SiP2S6 (R3) | r2SCAN+rVV10 | average electron effective mass: 0.50 m_e
Rb3PrTb2Se6 (C2/m) | r2SCAN+rVV10 | average electron effective mass: 0.53 m_e
CuTlBr5 (C2/c) | r2SCAN+rVV10 | average electron effective mass: 0.47 m_e
PtMn2S6 (C2/m) | r2SCAN+rVV10 | average electron effective mass: 1.30 m_e
Na2HgS2O8 (C2/c) | r2SCAN meta-GGA | average electron effective mass: 0.70 m_e
BiGaPd2Ti2 (I-42d) | r2SCAN meta-GGA | average electron effective mass: 1.00 m_e
Cs2P2Se6 (Immm) | r2SCAN+rVV10 | average electron effective mass: 0.92 m_e
Cs2GeW3O12 (C2) | r2SCAN meta-GGA | average electron effective mass: 4.10 m_e
GeI2 (R-3m) | r2SCAN+rVV10 | average electron effective mass: 0.35 m_e
NaK3Rb2Cl6 (C2/m) | r2SCAN+rVV10 | average electron effective mass: 0.45 m_e
FeGeSbO6 (P-31c) | r2SCAN+U | average electron effective mass: 7.60 m_e
Ba2ZnH6 (Fm-3m) | r2SCAN meta-GGA | average electron effective mass: 0.39 m_e
AuAgKBr6 (P1) | r2SCAN+rVV10 | average electron effective mass: 6.40 m_e
C16H11AgF2N3O2P (P-1) | r2SCAN+rVV10 | average electron effective mass: 2.40 m_e
BaLiSbSe3 (Pbam) | r2SCAN+rVV10 | average electron effective mass: 0.50 m_e
BiPb2NaSe4 (P2/m) | r2SCAN+rVV10 | average electron effective mass: 0.13 m_e